With r2SCAN, we obtain for K3Fe2Se4 [Pnma] a mean spins with what they induce (Fe) of 4.28 μB.
Calculations on ilmenite-type sodium manganese trichloride with r2SCAN+U yield a mean spins with what they induce (Mn) of 5 μB.
Calculations on CoRu2Al3 [P4/mmm] with r2SCAN yield a mean spins with what they induce (Co) of 0.54 μB.
With r2SCAN+U, we obtain for TlMn(BO3)2 [P-1] a mean spins with what they induce (Mn) of 4 μB.
Calculations on rhombohedral SrLaFe2O6 [R32] with r2SCAN yield a mean spins with what they induce (Fe) of 4.34 μB.
With r2SCAN, we obtain for tetragonal PdAlCrO6 [P4_2nm] a mean spins with what they induce (Cr) of 1 μB.
With r2SCAN, we obtain for triclinic Li8NbO6 [P-1] a mean spins with what they induce (Nb) of 1 μB.
With r2SCAN+rVV10, we obtain for triclinic CsHg2VBr8 [P-1] a mean spins with what they induce (V) of 2 μB.
Calculations on monoclinic MnBr4 [C2/c] with r2SCAN yield a mean spins with what they induce (Mn) of 3.01 μB.
Calculations on MgNi4Ag [F-43m] with r2SCAN yield a mean spins with what they induce (Ni) of 0.42 μB.
Calculations on trigonal Tl3Zn2NiF9 [P-3m1] with r2SCAN+U yield a mean spins with what they induce (Ni) of 2 μB.
With r2SCAN+U, we obtain for trigonal AcCrUO6 [P-31c] a mean spins with what they induce (Cr) of 3 μB.
Calculations on monoclinic Ni2Rh3 [C2/m] with r2SCAN yield a mean spins with what they induce (Ni) of 0.89 μB.
Calculations on NaTcF5 [C2/c] with r2SCAN yield a mean spins with what they induce (Tc) of 3 μB.
Calculations on monoclinic Rh2Pt6Cu [C2/m] with r2SCAN yield a mean spins with what they induce (Rh) of 1.01 μB.
Calculations on orthorhombic BaGd2CoO5 [Immm] with r2SCAN+U yield a mean spins with what they induce (Gd) of 7 μB and a mean spins with what they induce (Co) of 3 μB.